Computed values

We ran MACE-MPA-0 (machine-learned potential) on ZrNiCuAl (space group P-6m2) and found that its frequency of the lowest Γ-point optical mode (negative values denote imaginary frequencies) is 109.5 cm⁻¹.

We ran PBEsol on HfTi2Se (space group Cmcm) and found that its frequency of the lowest Γ-point optical mode (negative values denote imaginary frequencies) is 80.07 cm⁻¹.